{"formula": "ordered Hf0.25Ti0.75O2", "sg": "No. 139", "xc": "DFT-LDA", "remark": "doubtful: it includes the strain energy of another functional's geometry", "formation energy [eV per atom]": -3.5}